Computed values

## Ga6BSi2 [P-62m]
PBE results
remark: doubtful
near-Fermi-level density of states (DOS, window half-width ≈ 0.2 eV): 0.353 states/eV per atom

## KLiO₈I₂ [R3̄m], at 5 GPa
PBEsol results
me*: 0.41 mₑ

## NbMoN₂ [P3̄m1], +1.5% shear deformation between [11̄00] and [0001]
PBEsol results
near-Fermi-level density of states (DOS, window half-width ≈ 0.2 eV): 0.386 states/eV per atom
strain-induced change in total energy: 2.012 meV per atom
shear stress: 4.240 GPa

## Gd₂Fe₁₂Co₃Al₂ [R3̄m]
PBE+U results
largest local spin magnetic moment μ_spin: 7.070 Bohr magnetons

## TaNbP2 [Imm2], +1% uniaxial strain along [010], other dimensions held
PBEsol results
computed band gap: 0.0 eV

## In₄Al₂N₃P₃ [Cm]
PBEsol results
remark: doubtful: it includes the strain energy of another functional's geometry
heat of formation: -0.2 eV atom⁻¹

## Hg2BiBr [R-3m]
PBEsol results
computed band gap: 0.0 eV

## Cd₂HgZnS₄ [P3m1], uniaxial strain ∥ [112̄0]: -3%, transverse dimensions constant
PBEsol results
strain-induced change in total energy: 6.401 meV per atom
tension-positive uniaxial stress: -2.697 GPa

## CuCr4AlTe8 [F-43m], -1.2% uniaxial strain along [110]
PBE results
largest local spin magnetic moment μ_spin: 2.961 Bohr magnetons
strain-induced change in total energy: 0.675 meV per atom
tension-positive uniaxial stress: -0.674 GPa

## SrCaTi₂O₆ [I4̄2m]
PBE results
lowest zone-center optical phonon frequency (negative if imaginary): -141.2 cm⁻¹

## Al₃PAsSb [P3m1]
PET-OMAD-S (machine-learned potential) results
volume per atom: 24 A^3/atom

## ZrSnSi₂O₈ [Pm]
rigid-ion Morse (force field) results
lowest zone-center optical phonon frequency (negative if imaginary): -241.0 cm⁻¹